With r2SCAN+rVV10, we obtain for the etch step (*O)2(*S)SiF + HF(g) + H2O(g) → (*O)(*S)SiF2 + *OH + H2O(g) (HF breaking the Si-O back bond, with H2O as the proton's relay; S in place of one of the site's O neighbours) on hydroxylated α-cristobalite SiO2(101) with 4.9 single silanols per nm² (1.63 nm² cell) (remark: not checked against measurements; a better way to the gas may need less) a desorption energy (E_des) of the gas-phase product of 0.45 eV.

Calculations on the etch step (*Si)GeBr3 + Br(g) → *Si• + GeBr4(g) (Br• breaking the last Ge-Si back bond, from the Ge side) on Si(111) covered by 1 ML H (one per top Si atom) (1.15 nm² cell) with RPBE//r2SCAN+rVV10 (remark: not checked against measurements) yield a desorption energy (E_des) of the gas-phase product of -0.26 eV.